Calculated properties

Q: What does PBE give for monoclinic GaAl5As2P4 in Pm?
A: The mass per unit volume is 3.048 g/cm³, the mean distance to the closest neighbouring atom is 2.398 Å, the a is 5.575 Å, the b-axis lattice constant is 3.947 Å, the c-axis lattice parameter is 11.84 Å and the angle between the a and c axes of the conventional cell is 90.01 degrees.

Q: What does PBE+D2 give for a sheet of rhombohedral NbSSe in R3m (4 layers thick)?
A: The density of states within about 0.2 eV of the Fermi energy is 0.887 states/eV per atom.